Simulation summary

With DFT (PBEsol), we obtain for the (11-20) surface of LaYGa2Al2 (P-3m1) (6.4 Å film) a surface energy γ of 1.36 J/m2.
Calculations on the (311) face of L12 TiPd3 (Pm-3m) (d_slab = 4.7 Å) with DFT (PBEsol) yield a work function Φ of 4.52 eV.
With r2SCAN+rVV10, we obtain for a neutral Cr vacancy in TiCrIr6 (P4/mmm) (32-atom cell) a density of states within about 0.4 eV of the Fermi energy of 0.836 states/eV per atom, a spin polarization P close to the Fermi level of 14.57 %, a net spin magnetization integrated over the cell of 2.667 Bohr magnetons and a largest local spin magnetic moment μ_spin of 2.022 Bohr magnetons.
Calculations on a neutral V_Pd center in cubic UPdCu4 (F-43m) (24-atom supercell, referenced to the pure elements) with PET-MAD-S 1.6+D3(BJ) (machine-learned potential) yield a formation energy E_f of 3.26 eV.
Calculations on a neutral Y_Mg center in orthorhombic Mg2YAg (Cmcm) (periodic cell with 32 atoms) with DFT (PBEsol) yield a density of states within about 0.4 eV of the Fermi energy of 0.684 states/eV per atom.
With DFT (PBEsol), we obtain for a neutral V_Ca center (16-fold site) in monoclinic Ca3Pt7Al2 (C2/m) (36-atom supercell, referenced to the pure elements) (remark: doubtful: a label or description may not fit the structure that was computed) a formation energy E_f of 2.71 eV.
With PET-MAD-S 1.6 (machine-learned potential), we obtain for tetragonal TiPt (P4/mmm) a ΔHf of -0.97 eV per atom.
With BEEF-vdW, we obtain for the (110) face of monoclinic MnAu8Cu2 (C2/m) (d_slab = 7.7 Å) a density of states within about 0.2 eV of the Fermi energy of 0.370 states/eV per atom, a spin polarization P close to the Fermi level of -11.15 % and a largest local spin magnetic moment μ_spin of 4.078 Bohr magnetons.
With r2SCAN+SOC, we obtain for a neutral V_Si center in tetragonal Zr5TaSi4 (P4/m) (periodic cell with 30 atoms) a density of states within about 0.4 eV of the Fermi energy of 0.667 states/eV per atom.
With DFT (PBEsol), we obtain for the (11-20) surface of Mg2Cd3STe4 (R3m) (8.9 Å film) a VBM depth below vacuum of 5.53 eV.
With SOGGA, we obtain for a Bi_Cu center in orthorhombic Ba2CuO3 (Immm) (20% Bi doping) (remark: doubtful: the cells may differ in a second way, such as a distortion that only some of them made, so their differences needn't come from the stated change) a density of states within about 0.4 eV of the Fermi energy of 0.196 states/eV per atom.
Calculations on a neutral Zn vacancy in Mg2ScZn (F-43m) (32-atom cell, from the pure elements) with LAK (remark: doubtful: it includes the strain energy of another functional's geometry) yield a formation energy E_f of 1.93 eV.
Calculations on an Al_Sn center (6-fold site) in tetragonal SrRuSn3 (I4mm) (1 in every 15 substituted) with DFT (r2SCAN) yield an energy of substitution of 0.04 eV.
Calculations on the (110) face of cubic MgHfNiZn (F-43m) (d_slab = 4.4 Å) with vdW-DF-cx yield a work function Φ of 3.62 eV.
With DFT (LDA), we obtain for a neutral V_Br center in cubic Cs2InCrBr6 (Fm-3m) (periodic cell with 30 atoms) (remark: not the ground state) a net spin magnetization integrated over the cell of 10 Bohr magnetons and a largest local spin magnetic moment μ_spin of 4.040 Bohr magnetons.
With r2SCANh, we obtain for tetragonal ordered CdSe0.75Te0.25 (P-4m2) a theoretical largest gap near EF of 1.410 eV and a theoretical E_LUMO − E_HOMO of 1.410 eV.
Calculations on the (10-11) face of hexagonal Mn3Ge (P6_3/mmc) (d_slab = 12.0 Å) with HISS yield a net spin moment of 2.76 Bohr magnetons per atom.
With DFT (LDA), we obtain for Cr substituting for Mo (site 2 of 2) in Mo3VSe8 (P-6m2) (1 in 9) a density of states within about 0.4 eV of the Fermi energy of 0.205 states/eV per atom, a spin polarization P close to the Fermi level of -9.21 %, a net spin magnetization integrated over the cell of 2.393 Bohr magnetons and a largest local spin magnetic moment μ_spin of 0.963 Bohr magnetons.
With BEEF-vdW, we obtain for trigonal RbLiPdF6 (P312) (remark: doubtful: it includes the strain energy of another functional's geometry) a ΔHf of -2.18 eV per atom.
With DFT (PBEsol), we obtain for the (100) face of tetragonal RbMgSb (P4/nmm) (d_slab = 21.8 Å) a conduction band minimum below the vacuum level of 2.54 eV.
With MACE-MPA-0+D3(BJ) (machine-learned potential), we obtain for monoclinic BaInTaO5 (C2/c) a cell volume per atom of 16.0 Å3/atom.
With DFT (r2SCAN), we obtain for the (110) surface of AgCu2Zn3 (P4/mmm) (8.0 Å film) a mean distance to the closest neighbouring atom of 2.534 Å, a film thickness t from the outermost nuclear positions of 6.204 Å and a shortest interatomic distance of 2.454 Å.
Calculations on the (10-10) face of rhombohedral Ru2Ir2CuAl3 (R-3m) (d_slab = 6.1 Å) with SOGGA (remark: doubtful: it includes the strain energy of another functional's geometry) yield a surface energy γ of 3.02 J/m2.
With DFT (r2SCAN), we obtain for B substituting for N in Ni3ZnN (Pm-3m) (1 in 8) an energy of substitution of 0.37 eV.